First-principles data

When SbO2F (Cc) is calculated with r2SCAN, the total (electronic + ionic) dielectric constant is 11.7.
When post-perovskite CaRuO3 is calculated with r²SCAN and HSE06, the total (electronic + ionic) dielectric constant is 17.4.
When MgMn2Ge4O12 (C2) is calculated with r²SCAN+U and HSE06, the total (electronic + ionic) dielectric constant is 9.8.
When Ca3Si2P4 (P21/c) is calculated with r2SCAN, the total (electronic + ionic) dielectric constant is 14.5.
We ran r2SCAN on barium tantalum oxide (BaTa2O6) (Pbam) and found that its total (electronic + ionic) dielectric constant is 41.9. Experiment gives BaTa2O6 (phase not stated) a static permittivity of 22 (film).
We ran r2SCAN on barium zirconium oxide (Ba2Zr7O16) (R-3) and found that its total (electronic + ionic) dielectric constant is 22.2.
We ran r²SCAN+rVV10 and HSE06 on C4H6CuN8 (P2_1/c) and found that its total (electronic + ionic) dielectric constant is 4.4.
When potassium cobalt chloride (K2CoCl4) (P2_1/c) is calculated with r²SCAN+U+rVV10 and HSE06, the total (electronic + ionic) dielectric constant is 5.5.
We ran r²SCAN and r²SCAN+rVV10 on ZnInAlTeSe3 (P1) and found that its total (electronic + ionic) dielectric constant is 9.8.
We ran r²SCAN and PBEsol+U on orthorhombic BaVS3 (Cmc2_1) and found that its total (electronic + ionic) dielectric constant is 21.7.
When strontium manganese fluoride (SrMnF6) (R-3) is calculated with r²SCAN+U and HSE06, the total (electronic + ionic) dielectric constant is 5.9.
We ran r²SCAN and r²SCAN+rVV10 on KNdGeS4 (P2_1) and found that its total (electronic + ionic) dielectric constant is 9.5.
When potassium palladium fluoride (K2PdF4) (C2/m) is calculated with r2SCAN, the total (electronic + ionic) dielectric constant is 4.8.
We ran r²SCAN and r²SCAN+rVV10 on RbLaS2 (R-3m) and found that its total (electronic + ionic) dielectric constant is 11.5.
We ran r2SCAN on double perovskite Ba2ZnUO6 (remark: has imaginary modes) and found that its total (electronic + ionic) dielectric constant is 21.5.
We ran r2SCAN on Ga5P3Te2S (Pmm2) and found that its total (electronic + ionic) dielectric constant is 11.9.